Simulation summary

luzonite Ga₀.₇₅Al₀.₂₅As, La at the Ga position (La_Ga), ordered alloy / r2SCAN / La–As nearest-neighbour bond length for charge 0 2.83 angstrom / lanthanum displacement from the lattice site in the 0 charge state 0.40 angstrom